First-principles data

GGA-PBEsol run on KBr2 (010) surface in C2/m, slab thickness = 4.9 Å finished: surface formation energy = 0.09 J m⁻²
r²SCAN run on Mn5Ga6 (001) surface in Immm, slab thickness = 11.8 Å finished: surface formation energy = 1.08 J m⁻²
HSE run on LaPdGa2Si (100) surface in Imm2, slab thickness = 6.3 Å (remark: doubtful: it includes the strain energy of another functional's geometry) finished: surface formation energy = 1.27 J m⁻²
HSE run on Pd3In2Sb (100) surface in Cmcm, slab thickness = 12.2 Å (remark: doubtful: it includes the strain energy of another functional's geometry) finished: surface formation energy = 1.01 J m⁻²
vdW-DF-cx run on AgCu (11-20) surface in R-3m, slab thickness = 4.1 Å finished: surface formation energy = 1.64 J m⁻²
r²SCAN run on Sc3NO3 (010) surface in P21/m, slab thickness = 7.8 Å finished: surface formation energy = 2.08 J m⁻²
PET-MAD-S 1.6 (machine-learned potential) run on V5S4 (101) surface in I4/m, slab thickness = 11.8 Å finished: surface formation energy = 1.59 J m⁻²
HSE run on cesium monouranate (Cs2UO4) in I4/mmm, (100)-oriented surface, slab thickness = 6.5 Å finished: surface formation energy = 0.45 J m⁻²
r²SCAN run on Ca5Zn4Ge (110) surface in P4/mmm, slab thickness = 5.1 Å finished: surface formation energy = 0.67 J m⁻²
HISS run on CoIn8 in P-62m, (10-10) surface, 13.5 Å film (remark: doubtful: it includes the strain energy of another functional's geometry) finished: surface formation energy = 0.52 J m⁻²
DFT-LDA run on dibarium nitride (Ba2N) in R-3m, (10-11)-oriented surface, slab thickness = 16.8 Å (remark: doubtful: it includes the strain energy of another functional's geometry) finished: surface formation energy = 0.35 J m⁻²
HSE run on Ti2MoAl3 (100) surface in Cmmm, slab thickness = 6.1 Å (remark: doubtful: it includes the strain energy of another functional's geometry) finished: surface formation energy = 1.85 J m⁻²
SevenNet-0 (machine-learned potential) run on Au5Ag4Zn (110) surface in P4/mmm, slab thickness = 8.1 Å finished: surface formation energy = 0.80 J m⁻²
r²SCAN run on TiMoAl2 (100) surface in Imm2, slab thickness = 12.2 Å finished: surface formation energy = 2.18 J m⁻²
HSE12s run on MoCr (110) surface in Pm-3m, slab thickness = 6.3 Å (remark: doubtful: it includes the strain energy of another functional's geometry) finished: surface formation energy = 3.71 J m⁻²
r²SCAN run on Cs2Cd2SnTe4 in C2/m, (010) surface, 4.6 Å film finished: surface formation energy = 0.23 J m⁻²